We ran r²SCAN+rVV10 on Sn(SO4)2·2H2O (space group P21/c) and found that its Sn 5s electron count per atom (filled states) is 0.6, its mean energy of the filled tin 5s states measured from the valence band edge is -8.63 eV, its Sn 5p electron count per atom (filled states) is 1.0, its mean energy of the filled tin 5p states measured from the valence band edge is -6.15 eV, its H 1s electron count per atom (filled states) is 0.4 and its mean energy of the filled hydrogen 1s states measured from the valence band edge is -7.31 eV.